We ran r²SCAN + one-dimensional multiphonon theory with HSE06 coupling on the O vacancy complexed with the H interstitial in baddeleyite-type HfO2 (on the O site with 3 Hf neighbours at a mean 2.08 Å, net spin 0 μB at charge +1 and 1 μB at charge 0) (remark: one charge is never the lowest (negative U); from an extrapolated curve; other routes probably dominate; such values missed their lab check badly, and real capture can be far faster) and found that its direct multiphonon capture cross-section at 300 K (electron capture at charge +1) is 5.8e-16 cm².

When As substituting for Al in α-Al2O3 (net spin 0 μB at charge +2 and 1 μB at charge +1) is calculated with HSE06 + one-dimensional multiphonon theory (remark: one charge is never the lowest (negative U); such values missed their lab check badly, and real capture can be far faster), the direct multiphonon capture cross-section at 300 K (hole capture at charge +1) is 6.2e-23 cm², the direct multiphonon capture cross-section at 150 K (hole capture at charge +1) is 4.4e-24 cm², the direct multiphonon capture cross-section at 450 K (hole capture at charge +1) is 4.9e-22 cm², the direct multiphonon capture coefficient at 300 K (hole capture at charge +1) is 4.9e-16 cm³/s and the activation energy of the capture cross-section near 300 K (hole capture at charge +1) is 0.12 eV.